Within PET-MAD-S 1.6 (machine-learned potential), monoclinic Cd5Zn3S4Se4 (space group #8) is found to have a formation enthalpy of -0.8 eV per atom.